Computed values

Task: estimate the DFT (PBEsol) result for Sr2SnO4 (P42/ncm) (+2.4% biaxial strain in the (001) plane).
Answer: volume 15 Å³/atom

Task: estimate the DFT (PBEsol) result for trigonal Ni3CuAl6 (#156).
Answer: volume 14 Å³/atom

Task: estimate the hybrid DFT (HSE06) result for orthorhombic InB3N4 (#38) (+1.5% (010) biaxial strain).
Answer: volume 10 Å³/atom

Q: What does HSEsol give for orthorhombic TiVCr (#74)?
A: The volume is 13 Å³/atom.